1. Al at the Σ11 (113)[1-10] symmetric tilt grain boundary in fcc Cu, substituting for Cu, 3.14 solute atoms per nm²: DFT (r2SCAN) minimum Al-Cu distance 2.54 Å, Al solute Bader net charge 1.61 e, segregation-induced normal expansion of the grain boundary, relative to the undecorated boundary 0.05 Å
2. Al substituting for Cu at the (211) twin boundary in θ-CuAl2, solute coverage of 2.71 nm⁻²: DFT (r2SCAN) (remark: may include another fault beside the boundary) minimum Al-Cu distance 2.38 Å, closest Al-Al approach 2.67 Å, Al solute Bader net charge 0.85 e, segregation-induced normal expansion of the grain boundary, relative to the undecorated boundary 0.07 Å